Computed values

Formula, Space group, System, Method, Work function [eV]
monoclinic As₂W, "C2/m, #12", "(100) facet, 8.0 Å thick", DFT (PBE), 4.61